First-principles data

- C18H20N2 [P2_1/c]: r²SCAN+rVV10 V/N 8.6 Å³/atom